DFT results

CuAuBa<sub>2</sub> (No. 160) by optB88-vdW → elastic stiffness c13 9.66 GPa, elastic stiffness c33 23.87 GPa, elastic stiffness c44 5.10 GPa, VRH Poisson's ratio 0.312, longitudinal sound velocity v<sub>l</sub> (polycrystalline) 2.309 km/s, transverse sound velocity v<sub>t</sub> of the polycrystalline aggregate 1.206 km/s
ZnV<sub>3</sub> (No. 123) by DFT (LDA) → elastic stiffness c13 144.7 GPa, elastic stiffness c33 235.4 GPa, elastic stiffness c44 38.96 GPa, VRH Poisson's ratio 0.368, longitudinal sound velocity v<sub>l</sub> (polycrystalline) 6.006 km/s, transverse sound velocity v<sub>t</sub> of the polycrystalline aggregate 2.745 km/s
ZnZr<sub>2</sub>C (No. 166) by DFT-PBEsol → elastic stiffness c13 72.22 GPa, elastic stiffness c33 147.7 GPa, elastic stiffness c44 88.08 GPa, Drude plasma energy ħω_p averaged over directions 3.615 eV, Drude plasma frequency for light polarized in the basal plane 4.001 eV, Drude plasma energy ħω_p along the c axis 2.682 eV
RbNaBr2 (R-3m) by hybrid DFT (HSE06) → elastic stiffness c13 11.50 GPa, elastic stiffness c33 27.47 GPa, elastic stiffness c44 11.01 GPa, VRH Poisson's ratio 0.281, longitudinal sound velocity v<sub>l</sub> (polycrystalline) 2.837 km/s, transverse sound velocity v<sub>t</sub> of the polycrystalline aggregate 1.564 km/s